First-principles data

r²SCAN+rVV10 gives GeAsSe (001) (Pnna) with a Cu3Al (001) (Pmmn) overlayer (remark: this method failed a lab check: work of separation) a separation work of 0.62 J m⁻².
r²SCAN+rVV10 predicts that ZrO2 (101) (P42/nmc) with an InN (0001)A (P63mc) overlayer has a separation work of 2.20 J m⁻² and a shortest nearest-neighbour distance across the interface of 2.06 Å.
r²SCAN+rVV10 gives ZrO2 (111) (Fm-3m) with a WN (0001) (P-6m2) overlayer (remark: this method failed a lab check: work of separation) a separation work of 1.85 J m⁻².
r²SCAN+rVV10 predicts that P4/ncc Sr3SiO5(100) on P-3m1 SrMg2As2(10-11) has a separation work of 1.09 J m⁻², a shortest nearest-neighbour distance across the interface of 1.96 Å and a dipole potential step across the interface of -2.40 eV.
r²SCAN+rVV10 predicts that Im-3m Ra(110) on Fm-3m NaI(110) (remark: this method failed a lab check: work of separation) has a separation work of 0.36 J m⁻².
r²SCAN+rVV10 gives Cmce Ga(001) on Pnma La2TiO5(001) (remark: this method failed a lab check: work of separation) a separation work of 1.04 J m⁻².
r²SCAN+rVV10 gives BaH2 (001) (Pnma) with a CdZnTe2 (100) (P-4m2) [zincblende (110)] overlayer a separation work of 0.71 J m⁻², a shortest nearest-neighbour distance across the interface of 1.83 Å and a dipole potential step across the interface of 2.16 eV.
r²SCAN+rVV10 gives P63/mmc Zr(0001) on Pm-3m FeNi3(111) a separation work of 4.51 J m⁻², a shortest nearest-neighbour distance across the interface of 2.45 Å and a work function of Zr minus that of FeNi3 of -0.75 eV.